Computed values

Calculations on Ga on Al's site next to interstitial H in theta-Al2O3 (C2/m) (charge -1, C1 symmetry) with PBEsol at r2SCAN's lattice yield an average distance between the defect H atom and 2 neighboring Al atoms of 1.629 angstrom.